Calculated properties

Crystal; Symmetry; Case; Method; Remark; CBM effective mass [m_e]; experimental value
tetragonal Pb2HfSnO6; P4mm, #99; -; RPBE; -; 0.38; -
RbLiIBr; R3m; -; RPBE; -; 0.37; -
HfPtS2Se2; -; 2D form, strained +1.6% along both in-plane axes; SCAN; -; 0.38; -
WMoS4; R3m; +1% uniaxial strain along [11-20]; vdW-DF-C09; doubtful; 0.68; -
corundum-type Mg4Ta2O9; P-3c1; +1.2% biaxial strain in the (11-20) plane; r²SCAN; -; 1.38; -
BaPbTi2O6; Amm2; -; GLLB-SC; -; 0.94; -
O3-NaRhO2; -; ε_biax = +3% in the (0001) plane; r²SCAN; -; 1.02; -
monoclinic ScCu3In2O6; C2/m, #12; +1% [010] uniaxial strain; PBEsol+U; -; 0.49; -
orthorhombic KTlAl2F8; Cmmm, #65; ε_biax = +1% in the (001) plane; revPBE; -; 0.78; -
tetragonal NaGaSe2; I4/mcm, #140; -; BLYP; -; 0.33; -
LaYGeI2; -; 2D form, strained +0.75% along both in-plane axes; r²SCAN; -; 0.32; -
trigonal Al3PAs2; P3m1, #156; -; mBJ; -; 0.36; -
zinc blende GaAs; -; ε_biax = -1% in the (110) plane; PBE; doubtful: the gap is so narrow that the bands may be inverted; 0.02; unstrained GaAs (F-43m): electron mass 0.065 m_e (298 K)
As4O3S3; C2; -; PBE+D3(BJ); -; 0.54; -
rock salt CsF; -; 4 GPa; r2SCAN+rVV10; -; 0.54; -
orthorhombic SnWO5; Pmn21, #31; -2.4% [001] uniaxial strain; PBE; -; 0.69; -